{"compound": "ordered Zr0.5Ti0.5O2", "space_group": "#12", "method": "PBEsol", "length of lattice vector a [angstrom]": 10.87, "unit-cell parameter b [angstrom]": 3.886, "c-axis lattice parameter [angstrom]": 7.769}
{"compound": "CoPt2Ni", "space_group": "#47", "system": "(110) slab, 8.6-Å-thick slab", "method": "PBEsol", "specific surface energy [J/m²]": 2.05}
{"compound": "Fe2Co2PtNi7", "space_group": "Pmm2", "method": "PET-OMat-S (machine-learned potential)", "Hill shear modulus [GPa]": 92.88, "E_VRH [GPa]": 236.2}
{"compound": "ReSTe", "space_group": "#119", "system": "neutral rhenium vacancy (V_Re), 24-atom cell, μ_i = μ_i(pure element)", "method": "r2SCAN", "remark": "doubtful: it includes the strain energy of another functional's geometry", "defect formation enthalpy ΔH_f [eV]": 2.47}